gas-phase dissociative ionization e⁻ + SiMe2F → SiMe2⁺ + F + 2 e⁻ by B2GP-PLYP-D3(BJ)//ωB97X-D3(BJ) (remark: not checked against measurements) -> 0 K thermochemical threshold energy 13.19 eV
gas-phase dissociative electron attachment e⁻ + ZnMe(OH) → ZnMe⁻ + OH by ωB97M-V//ωB97X-D3(BJ) (remark: not checked against measurements) -> 0 K thermochemical threshold energy 3.56 eV